formula	symmetry	case	functional	remark	result
Mg₂Sc₂MnS₆ (magnesium scandium manganese sulfide)	C2/m	(110) facet, t_film = 5.2 Å	HSE	-	IP 5.89 eV
RuIrO₄ (ruthenium iridium oxide)	I4₁md	(110) facet, t_film = 4.5 Å	r2SCAN+rVV10	-	surface energy γ 2.33 J/m2
Pd4NiAl5	P4/mmm	-	HSE	-	mean density of states in a window of roughly ±0.2 eV centred on EF 0.252 states/eV per atom
Pd₉Cu₂Bi intermetallic	P4/mmm	substitutional Ni on the Pd site (NiPd) (site 2 of 4), 1/18 substitution	r²SCAN	-	substitution energy 0.24 eV
HfNbTa₆C₄ (hafnium niobium tantalum carbide)	Cm	-	GGA-PBEsol	-	ΔEf -0.64 eV per atom
PtCu₅ intermetallic	P2/m	(001) facet, t_film = 12.5 Å	PET-OMAD-S (machine-learned potential)	-	surface energy γ 1.76 J/m2
Zr₄CoNi intermetallic	I422	(100) facet, t_film = 12.7 Å	r²SCAN	-	mean density of states in a window of roughly ±0.2 eV centred on EF 1.176 states/eV per atom
MgSnBi2	I-42d	(110) surface, 14.2 Å film	r2SCAN+SOC	doubtful: it includes the strain energy of another functional's geometry	surface energy γ 0.38 J/m2